Cu2MgO4 [Pbcm] by GW (G0W0@r²SCAN) => computed band gap 1.51 eV
amorphous Ti0.7Ta0.3O1.56N0.39 on GaSb by r²SCAN with hybrid band edges (remark: a learned potential made the glass; this method failed its lab check) => electron barrier 0.682 eV
Br6F2Os [P21/c, no. 14], Mössbauer hyperfine parameters of 189Os by r²SCAN+rVV10 => quadrupole coupling (Os) 5.10 mm/s, field gradient Vzz (Os) 7.16 ×10²¹ V/m², field gradient's asymmetry (Os) 0.73
intermetallic Mg2IrPt9 [P4/mmm, no. 123] by r²SCAN + SOC => magnetic anisotropy constant 3.79 MJ/m³, magnetic anisotropy energy 4.3 meV per magnetic atom
CF2Sc2 [P-3m1, no. 164], Fe_Sc by HSE06 => transition level above valence band (0/-1) 1.15 eV, transition level below conduction band (0/-1) 0.70 eV
Ag2HgSnBr6 [R3] by r²SCAN+rVV10 => field gradient Vzz (Hg) 2.91 ×10²¹ V/m², field gradient's asymmetry (Hg) 0.00, quadrupole coupling size (Hg) 27.2 MHz, highest NQR line (Hg) 13.6 MHz
Cu2MgTe3 [P21/m] by r²SCAN+rVV10 => daylight through a 10 nm film 62 %
barium gold aluminum silicide BaAuAl2Si [I4mm, no. 107] by r2SCAN => field gradient Vzz (Si) -0.17 ×10²¹ V/m²
intermetallic YCoPd2Ga4 [R-3m, no. 166] by r²SCAN + SOC => orbital moments (spins along [0.50 1 0.08], Co) 0.063 μB
hafnium zirconium oxide Hf3ZrO8 [I-42m, no. 121], Nb_Hf, position 2a, x/a = 0, y/b = 0, z/c = 0 by r²SCAN with HSE06 band edges => transition level above valence band (+1/0) 4.23 eV, transition level below conduction band (+1/0) 1.93 eV, transition level below conduction band (0/-1) 1.54 eV
VFeCo [I4mm] by r²SCAN + SOC => orbital moments (spins along c, Fe) 0.048 μB, orbital moments (spins along a, Fe) 0.049 μB
BiTeBr on BiI3 by r²SCAN+rVV10 with HSE06 band edges => electron barrier from the lower sheet into the upper -0.935 eV
cerium osmium phosphide CeOsP2 [R-3m, no. 166], Mössbauer hyperfine parameters of 189Os by r2SCAN => quadrupole coupling (Os) 5.70 mm/s, field gradient Vzz (Os) 8.01 ×10²¹ V/m², field gradient's asymmetry (Os) 0.00
barium yttrium oxide Ba2Y2O5 [C2/m, no. 12], Cl_O, Wyckoff site 2a, (x, y, z) = (0, 0, 0), atomic chemical potentials minimizing the defect formation energy by r²SCAN with HSE06 band edges (remark: further charges may be stable) => formation energy with Fermi level in mid gap 0.68 eV
intermetallic VRh3Zn2 [P4/mmm, no. 123] by r²SCAN + SOC => magnetic anisotropy constant -0.13 MJ/m³, magnetic anisotropy energy -0.063 meV per magnetic atom
Ni12Pt3Cu [P4/mmm] by r²SCAN + SOC => orbital moments (spins along [110], Cu) 0.005 μB
scandium silicide Sc5Si3 [I4/mcm, no. 140] by r2SCAN => hydrostatic bulk modulus 81.4 GPa
intermetallic HfIrPd2 [P4/mmm, no. 123] by r2SCAN => quadrupole coupling size (Ir) 202 MHz, highest NQR line (Ir) 101 MHz, field gradient's asymmetry (Pd) 0.08
intermetallic Ti2V3Al2 [C2/m, no. 12] by r²SCAN + SOC => orbital moments (spins along [1 0 0.89], Ti) -0.004 μB
orthorhombic perovskite SZO [Pnma, no. 62], O_i, in the growth limit that most favours this defect by r²SCAN with HSE06 band edges => formation energy with Fermi level at valence band top (charge +2) 0.78 eV
Zn3O(SO4)2 [P21/m], interstitial Zn, in the growth that favours it most by r²SCAN with HSE06 band edges (remark: further charges may be stable) => formation energy with Fermi level at valence band top (charge +1) 0.39 eV
CeCl2F [C2/c, no. 15] by HSE06 => computed band gap 4.74 eV
AuF6Si [P-1, no. 2], 300 K by r²SCAN+rVV10 => median lifetime (heat carriers along the best direction) 5.9 ps
Ga2Te5 (digallium pentatelluride) [I4/m, no. 87], I_Te, site multiplicity 8, Wyckoff letter h, frac. coords 0.19 0.33 0 by r²SCAN+rVV10 with HSE06 band edges (remark: further charges may be stable) => transition level above valence band (+1/0) 1.51 eV